Calculated properties

## Pb2ZrSnO6 (P4/mmm)
DFT-PBE results
cell volume per atom: 14.5 Å3/atom